Crystal, Symmetry, System, Functional, Remark, Step dipole moment per period (positive if it lowers the work function) [D]
Pt, Fm-3m, "step edge parallel to [010] between (100) terraces, non-reconstructed (401) vicinal slab, 1 ML step height, 7.8 Å terrace width", r²SCAN+rVV10 on rescaled PBEsol geometries, such dipoles came out smaller than the few measured ones, 0.195
W, Im-3m, "step edge parallel to [01-1] (vicinal tilt toward (111)) between (211) terraces, non-reconstructed (533) vicinal slab, 1 ML step height, 14.6 Å terrace width", LDA on rescaled PBEsol geometries, "rough, as it depends on the slab's thickness; such dipoles came out smaller than the few measured ones", 0.160